DFT results

[vdW-DF] MgNi2O5 [Cmcm], magnetic moments reversed on every other (110) plane: mean density of states in a window of roughly ±0.4 eV centred on E_F = 0.454 states/eV per atom, largest on-site spin moment = 0.954 μ_B
[AM05] CoMoSe4 [P2/c]: mean density of states in a window of roughly ±0.4 eV centred on E_F = 0.564 states/eV per atom
[LDA] Ti4Ru2NiAl9 [P4mm], +3% uniaxial strain along [001], other dimensions held: mean density of states in a window of roughly ±0.4 eV centred on E_F = 0.726 states/eV per atom
[optB86b-vdW] Pd2Cu7Sn3 [Imm2]: mean density of states in a window of roughly ±0.4 eV centred on E_F = 0.321 states/eV per atom
[HSE06] Ca4FeNi2C5 [C2/m], -1.5% biaxial strain in the (001) plane (remark: not the ground state; doubtful: the run may have ended in a false, metastable or unconverged electronic or spin state): mean density of states in a window of roughly ±0.4 eV centred on E_F = 0.163 states/eV per atom, spin polarization around the Fermi energy = -14.57 %, largest on-site spin moment = 2.974 μ_B, strain energy E_s = 20.26 meV per atom, mean in-plane normal stress in the tension-positive convention = -1.758 GPa
[HSE06] Hf4Fe4Cu2Rh2AlIn3 [Fmm2], +0.5% (001) biaxial strain: mean density of states in a window of roughly ±0.4 eV centred on E_F = 0.257 states/eV per atom, spin polarization around the Fermi energy = 10.81 %, largest on-site spin moment = 2.758 μ_B
[LDA] NbSi [F-43m]: mean density of states in a window of roughly ±0.4 eV centred on E_F = 1.056 states/eV per atom
[TPSS] Ti2SiMoC4 [P3m1], -3% (0001) biaxial strain: mean density of states in a window of roughly ±0.4 eV centred on E_F = 0.359 states/eV per atom
[HSE06] Co3Pt4Cu5 [P3m1], uniaxial strain ∥ [11-20]: +1.5%, transverse dimensions constant: mean density of states in a window of roughly ±0.4 eV centred on E_F = 0.342 states/eV per atom, spin polarization around the Fermi energy = -6.85 %, largest on-site spin moment = 2.355 μ_B
[PBEsol] CaMg5GaSn [C2/c]: mean density of states in a window of roughly ±0.4 eV centred on E_F = 0.370 states/eV per atom, G_H = 23.10 GPa, Young's modulus (Voigt–Reuss–Hill average) = 58.26 GPa, Poisson's ratio (Hill) = 0.261, aggregate compressional wave velocity V_P = 4.861 km s⁻¹, polycrystalline transverse sound velocity = 2.764 km s⁻¹
[HSE06] Ir2CoPdSi2 [P3m1]: mean density of states in a window of roughly ±0.4 eV centred on E_F = 0.281 states/eV per atom, spin polarization around the Fermi energy = -3.47 %, largest on-site spin moment = 2.242 μ_B
[PBEsol] Nb6C5N [P-31m], -1.5% biaxial (0001) strain at constant perpendicular cell length: mean density of states in a window of roughly ±0.4 eV centred on E_F = 0.424 states/eV per atom, strain energy E_s = 12.44 meV per atom, mean in-plane normal stress in the tension-positive convention = -12.02 GPa
[TASK] WFeB2 [Pnma]: mean density of states in a window of roughly ±0.4 eV centred on E_F = 0.413 states/eV per atom
[PBEsol] Nb7C2N5 [Immm], -2% (010) biaxial strain: mean density of states in a window of roughly ±0.4 eV centred on E_F = 0.432 states/eV per atom, strain energy E_s = 20.58 meV per atom, mean in-plane normal stress in the tension-positive convention = -16.08 GPa
[r2SCAN] V6AlSn [P3]: mean density of states in a window of roughly ±0.4 eV centred on E_F = 1.198 states/eV per atom, configurational energy (Pm-3 ordering taken as zero) = -24.39 meV per atom
[LDA] WMo2TaO8 [P2/m]: mean density of states in a window of roughly ±0.4 eV centred on E_F = 0.428 states/eV per atom
[r2SCAN] TaMoSi2C4 [P3m1], P3m1 chemical order, 30% hetero-pairs: mean density of states in a window of roughly ±0.4 eV centred on E_F = 0.400 states/eV per atom, total energy minus that of the P3m1 configuration in which 20% of pairs are unlike = 59.54 meV per atom
[r²SCAN+rVV10] Sn2WMoSe8 [P3m1]: mean density of states in a window of roughly ±0.4 eV centred on E_F = 0.188 states/eV per atom
[PBEsol] Nb2RuIrO8 [Imm2]: mean density of states in a window of roughly ±0.4 eV centred on E_F = 0.316 states/eV per atom, spin polarization around the Fermi energy = -18.65 %, largest on-site spin moment = 0.531 μ_B
[rev-vdW-DF2] LuSe5 [Cmcm], -1.5% (010) biaxial strain: mean density of states in a window of roughly ±0.4 eV centred on E_F = 0.459 states/eV per atom, strain energy E_s = 3.779 meV per atom, mean in-plane normal stress in the tension-positive convention = -1.666 GPa
[revTPSS] HfTaO4 [P4/nmm] (remark: doubtful: the average over energy may be far from the value at the Fermi level itself, and can even change the other way): mean density of states in a window of roughly ±0.4 eV centred on E_F = 0.664 states/eV per atom
[PBEsol] VPtAl [P63/mmc], magnetic moments reversed on every other (10-10) plane: mean density of states in a window of roughly ±0.4 eV centred on E_F = 1.043 states/eV per atom, relative energy vs. FM start = -1.44 meV per V atom
[MVS] VZrPt2S8 [P3m1], at 1 GPa: mean density of states in a window of roughly ±0.4 eV centred on E_F = 0.258 states/eV per atom, spin polarization around the Fermi energy = 72.79 %, largest on-site spin moment = 1.292 μ_B
[rev-vdW-DF2] CuCo2Al3 [I4/mmm], [100], [001] shear strain component = +2.25%: mean density of states in a window of roughly ±0.4 eV centred on E_F = 0.503 states/eV per atom
[OFR2] Ba2SrY3Ag3In3 [Imm2]: mean density of states in a window of roughly ±0.4 eV centred on E_F = 0.698 states/eV per atom
[LDA] TaNb2MoS8 [Pmm2]: mean density of states in a window of roughly ±0.4 eV centred on E_F = 0.589 states/eV per atom
[OFR2] Sc8In2AlGa [Imm2]: mean density of states in a window of roughly ±0.4 eV centred on E_F = 1.112 states/eV per atom
[HSE12s] Sc2MnCdC [P4/mmm]: mean density of states in a window of roughly ±0.4 eV centred on E_F = 0.334 states/eV per atom, largest on-site spin moment = 3.763 μ_B
[MN15-L] W3Se4 [P63/m] (remark: doubtful: the average over energy may be far from the value at the Fermi level itself, and can even change the other way): mean density of states in a window of roughly ±0.4 eV centred on E_F = 0.520 states/eV per atom
[r2SCAN] Sr3Ca3Sn10 [C2]: mean density of states in a window of roughly ±0.4 eV centred on E_F = 0.372 states/eV per atom
[r²SCAN+D3(BJ)] Nb2MoWSe8 [Pm], -2% biaxial strain in the (001) plane (remark: doubtful: the cells may differ in a second way, such as a distortion that only some of them made, so their differences needn't come from the stated change): mean density of states in a window of roughly ±0.4 eV centred on E_F = 0.401 states/eV per atom
[PBEsol] V6Cr2Mo3In [Immm]: mean density of states in a window of roughly ±0.4 eV centred on E_F = 0.821 states/eV per atom